crystal & symmetry & case & theory & remark & result \\
\hline
ordered Hf$_{0.5}$Zr$_{0.5}$O$_2$ & Pc, No. 7 & interstitial H next to a Mg atom occupying a Hf lattice site ($\mathrm{H_{i}}$–$\mathrm{Mg_{Hf}}$), overall spin moment 1 μB when the defect charge is 0, 0 μB when it is -1, metastable arrangement when it is -1 & HSE06 + one-dimensional multiphonon theory & one charge is never the lowest (negative U); the host also self-traps holes; from an extrapolated curve; near or past the s-wave limit, so it only shows fast capture; such values missed their lab check badly, and real capture can be far faster & hole capture cross-section σ$_p$ at 300 K via direct multiphonon emission, defect charge q = -1 before capture 2.7e-13 cm²; hole capture cross-section σ$_p$ at 150 K via direct multiphonon emission, defect charge q = -1 before capture 5.6e-13 cm²; hole capture cross-section σ$_p$ at 450 K via direct multiphonon emission, defect charge q = -1 before capture 1.7e-13 cm²; nonradiative hole capture coefficient at 300 K, direct multiphonon emission, for a centre initially in charge state -1 2e-06 cm³/s; E$_a$(σ$_p$) near 300 K, q = -1 before capture -0.03 eV \\
Si & - & interstitial O next to interstitial F ($\mathrm{O_{i}}$–$\mathrm{F_{i}}$), overall spin moment 1 μB when the defect charge is 0, 0 μB when it is -1, metastable arrangement when it is -1 & HSE06 + one-dimensional multiphonon theory & one charge is never the lowest (negative U); one charge would lose its carrier to a band; such values missed their lab check badly, and real capture can be far faster & direct nonradiative multiphonon electron capture cross section at T = 300 K, initial charge state 0 5.2e-16 cm²; direct nonradiative multiphonon electron capture cross section at T = 150 K, initial charge state 0 9.6e-17 cm²; direct nonradiative multiphonon electron capture cross section at T = 450 K, initial charge state 0 8.1e-16 cm²; C$_n$ (300 K, direct multiphonon capture, defect charge q = 0 before capture) 1.1e-08 cm³/s; E$_σ$ for electron capture near 300 K, initial charge state q = 0 0.04 eV \\
sapphire (Al$_2$O$_3$) & - & Hg atom occupying an Al lattice site (HgAl), overall spin moment 2 μB when the defect charge is +1, 1 μB when it is 0 & DD-r2SCAN + one-dimensional multiphonon theory with HSE06 coupling & such values missed their lab check badly, and real capture can be far faster & hole capture cross-section σ$_p$ at 300 K via direct multiphonon emission, defect charge q = 0 before capture 2.9e-20 cm² \\
β-Ga$_2$O$_3$ & C2/m, No. 12 & vacancy on the O sublattice next to a Zr atom occupying a Ga lattice site (VO–ZrGa), Ga site with 6 O neighbours at a mean 2.00 Å and O site with 3 Ga neighbours at a mean 1.87 Å, magnetic moment 1 μ_B at q = +2 and 0 μ_B at q = +1, metastable configuration at q = +2 & HSE06 + one-dimensional multiphonon theory & one charge is never the lowest (negative U); the pair isn't bound at some charges; from an extrapolated curve; other routes probably dominate; such values missed their lab check badly, and real capture can be far faster & direct nonradiative multiphonon electron capture cross section at T = 300 K, initial charge state +2 1.5e-15 cm²; direct nonradiative multiphonon electron capture cross section at T = 150 K, initial charge state +2 3e-16 cm²; direct nonradiative multiphonon electron capture cross section at T = 450 K, initial charge state +2 5.2e-15 cm²; C$_n$ (300 K, direct multiphonon capture, defect charge q = +2 before capture) 3.3e-08 cm³/s; E$_σ$ for electron capture near 300 K, initial charge state q = +2 0.08 eV \\
wurtzite GaN & P63mc & Ca on Ga's site next to Mn on Ga's site, net spin 4 μB at charge -1 and 5 μB at charge -2 & r2SCAN + one-dimensional multiphonon theory with HSE06 coupling & the pair isn't bound at some charges; other routes probably dominate; such values missed their lab check badly, and real capture can be far faster & direct nonradiative multiphonon electron capture cross section at T = 300 K, initial charge state -1 1.3e-20 cm² \\
m-HfO$_2$ & - & vacancy on the O sublattice next to a Ba atom occupying a Hf lattice site (VO–BaHf), oxygen site having 3 hafnium neighbours, mean distance 2.08 Å, excess of spin-up over spin-down worth 1 μB at charge -1 and 0 μB at charge -2 & HISS + one-dimensional multiphonon theory with HSE06 coupling & depends on where the coupling is taken; such values missed their lab check badly, and real capture can be far faster & direct nonradiative multiphonon electron capture cross section at T = 300 K, initial charge state -1 2.9e-19 cm² \\
ZnO & - & vacancy on the O sublattice next to a Ga atom occupying a Zn lattice site (VO–GaZn), overall spin moment 1 μB when the defect charge is +2, 0 μB when it is +1 & DD-r2SCAN + one-dimensional multiphonon theory with HSE06 coupling & one charge is never the lowest (negative U); the pair isn't bound at some charges; from an extrapolated curve; such values missed their lab check badly, and real capture can be far faster & hole capture cross-section σ$_p$ at 300 K via direct multiphonon emission, defect charge q = +1 before capture 3.5e-19 cm² \\
4H-SiC & - & vacancy on the Si sublattice next to a B atom occupying a C lattice site (VSi–BC), on the C h site and the Si h site, net spin polarization 0 μB in the +1 charge state and 1 μB in the 0 charge state & r2SCAN + one-dimensional multiphonon theory with HSE06 coupling & one charge is never the lowest (negative U); the same atoms are lower as another defect; the spin is unsure; it has rearranged away from the named sites; the carrier changes its orbital on the way; other routes probably dominate; such values missed their lab check badly, and real capture can be far faster & hole capture cross-section σ$_p$ at 300 K via direct multiphonon emission, defect charge q = 0 before capture 1.2e-21 cm² \\
tetragonal SrTiO3 & I4/mcm & Au on Ti's site, net spin 0 μB at charge +1 and 1 μB at charge 0 & DD-r2SCAN + one-dimensional multiphonon theory with HSE06 coupling & one charge is never the lowest (negative U); the carrier changes its orbital on the way; depends on the cell's size; may include a distortion of the host itself; from an extrapolated curve; other routes probably dominate; such values missed their lab check badly, and real capture can be far faster & direct nonradiative multiphonon electron capture cross section at T = 300 K, initial charge state +1 1.7e-16 cm² \\
α-quartz SiO$_2$ & P3$_2$21, No. 154 & Sn atom occupying a Si lattice site next to an Al atom occupying a Si lattice site (SnSi–AlSi), overall spin moment 0 μB when the defect charge is -1, 1 μB when it is -2 & HSE06 + one-dimensional multiphonon theory & the same atoms are lower as another defect; the pair isn't bound at some charges; the carrier changes its orbital on the way; from an extrapolated curve; the repulsion is overstated; such values missed their lab check badly, and real capture can be far faster & direct nonradiative multiphonon electron capture cross section at T = 300 K, initial charge state -1 1.9e-22 cm²; direct nonradiative multiphonon electron capture cross section at T = 450 K, initial charge state -1 1.3e-20 cm²; C$_n$ (300 K, direct multiphonon capture, defect charge q = -1 before capture) 3.2e-15 cm³/s; E$_σ$ for electron capture near 300 K, initial charge state q = -1 0.31 eV \\
InGaZnO$_4$ & P2/m, No. 10 & vacancy on the Ga sublattice next to a Hf atom occupying an In lattice site (VGa–HfIn), cation-ordered structure, In site coordinated by 6 O, average distance 2.19 Å, total magnetic moment 3 μB for q = +3 and 2 μB for q = +2 & DD-r2SCAN + one-dimensional multiphonon theory with HSE06 coupling & the same atoms are lower as another defect; the spin is unsure; an unsure charge correction; from an extrapolated curve; other routes probably dominate; such values missed their lab check badly, and real capture can be far faster & direct nonradiative multiphonon electron capture cross section at T = 300 K, initial charge state +3 1.5e-19 cm² \\
baddeleyite (ZrO$_2$) & - & N atom occupying an O lattice site (NO), O site with Zr coordination number 3 and average bond distance 2.09 Å, supercell moment 1 μB for charge +2, 0 μB for charge +1, metastable atomic arrangement for charge +1 & DD-r2SCAN + one-dimensional multiphonon theory with HSE06 coupling & it has rearranged away from the named sites; one charge is never the lowest (negative U); the host also self-traps holes; from an extrapolated curve; such values missed their lab check badly, and real capture can be far faster & hole capture cross-section σ$_p$ at 300 K via direct multiphonon emission, defect charge q = +1 before capture 4.2e-21 cm² \\
β-Si$_3$N$_4$ & - & interstitial H next to a C atom occupying a N lattice site ($\mathrm{H_{i}}$–$\mathrm{C_{N}}$), N site with Si coordination number 3 and average bond distance 1.74 Å, supercell moment 1 μB for charge -1, 0 μB for charge -2, metastable atomic arrangement for charge -2 & DD-r2SCAN + one-dimensional multiphonon theory with HSE06 coupling & one charge is never the lowest (negative U); the pair isn't bound at some charges; such values missed their lab check badly, and real capture can be far faster & direct nonradiative multiphonon electron capture cross section at T = 300 K, initial charge state -1 2.9e-19 cm² \\
GaAs & - & vacancy on the As sublattice next to a Si atom occupying an As lattice site (VAs–SiAs), overall spin moment 1 μB when the defect charge is +1, 0 μB when it is 0 & HSE06 + one-dimensional multiphonon theory & one charge is never the lowest (negative U); one vibration describes it poorly; such values missed their lab check badly, and real capture can be far faster & hole capture cross-section σ$_p$ at 300 K via direct multiphonon emission, defect charge q = 0 before capture 7.3e-18 cm²; hole capture cross-section σ$_p$ at 150 K via direct multiphonon emission, defect charge q = 0 before capture 2.2e-20 cm²; hole capture cross-section σ$_p$ at 450 K via direct multiphonon emission, defect charge q = 0 before capture 4.5e-17 cm²; nonradiative hole capture coefficient at 300 K, direct multiphonon emission, for a centre initially in charge state 0 1.1e-10 cm³/s; E$_a$(σ$_p$) near 300 K, q = 0 before capture 0.14 eV \\